GGA-PBEsol gives NaAg3HfSe4 in P-43m, No. 215 a lowest zone-center optical phonon frequency (negative if imaginary) of 37.68 cm^-1, an average high-frequency dielectric constant of 5.805, a long-wavelength refractive index n∞ averaged over polarisation directions of 2.409 and a double refraction (ne − no) of 0.000. GGA-PBEsol gives MgYPdAu in F-43m, No. 216 a C44 of 20.48 GPa, a Poisson's ratio (Hill) of 0.399, an isotropic aggregate VP of 3.734 km s⁻¹, a S-wave velocity of the polycrystalline material of 1.532 km s⁻¹ and a Debye temperature from elastic constants of 192.7 K. GGA-PBEsol gives InGa2P3 in I-4m2, No. 119 (at 8 GPa) a volume of 20 Å3/atom. MACE-MPA-0 (machine-learned potential) predicts that Nb2CSb MAX phase has a GH of 78.16 GPa, an E_VRH of 206.8 GPa, a C11 of 276.3 GPa, a C12 of 133.1 GPa, a C13 of 157.0 GPa and a C33 of 319.8 GPa. HSE06 gives Mg8Cu2AlZn in P422, No. 89 a volume of 19 Å3/atom. PET-MAD-S 1.6 (machine-learned potential) predicts that HfTaW2Mo4 in P4/mmm, No. 123 has a C44 of 83.58 GPa, a Poisson's ratio (Hill) of 0.295, an isotropic aggregate VP of 4.757 km s⁻¹, a S-wave velocity of the polycrystalline material of 2.564 km s⁻¹ and a Debye temperature from elastic constants of 334.5 K. PET-OMat-S+D3(BJ) (machine-learned potential) gives RbZn4P3 in R-3m, No. 166 a C44 of 26.42 GPa, a Poisson's ratio (Hill) of 0.264, an isotropic aggregate VP of 4.617 km s⁻¹, a S-wave velocity of the polycrystalline material of 2.615 km s⁻¹ and a Debye temperature from elastic constants of 318.1 K. r²SCAN gives cooperite (platinum monosulfide) (at 3 GPa) a lowest zone-center optical phonon frequency (negative if imaginary) of 109.3 cm^-1, a κl,avg (300 K) of 71.69 W/(m K), a κL perpendicular to c at 300 K of 72.24 W/(m K), a c-axis lattice thermal conductivity at 300 K of 70.59 W/(m K) and an orientation-averaged phonon thermal conductivity at 300 K for isotopically pure material of 75.13 W/(m K). GGA-PBEsol predicts that Nb4MoC2N3 in P-6m2, No. 187 has a C33 of 823.9 GPa, a C44 of 208.1 GPa, a Poisson's ratio (Hill) of 0.247, an isotropic aggregate VP of 8.527 km s⁻¹, a S-wave velocity of the polycrystalline material of 4.944 km s⁻¹ and a Debye temperature from elastic constants of 742.1 K. PBEsol+DMFT predicts that WVTe4 in R3m, No. 160 has a theoretical energy gap of 0.0 eV. HISS gives ordered PbGe0.5Sn0.5 in Pmm2, No. 25 a theoretical energy gap of 0.0 eV. mBEEF gives NbNi in P4/mmm (on the lattice of NbPt) a net spin moment of 0.1 μB per atom.